First-principles data

O vacancy plus H close to the interface between SiO2 and a polar face of GaN, 1.4 Å into the amorphous SiO2 from interface 2, the N face, (000-1), of GaN against SiO2 by HSE06 hybrid DFT (remark: one site in one model; a metastable level; its depth differs with its charge; this method missed its lab check) -> transition level above valence band of GaN (0/-1) 2.99 eV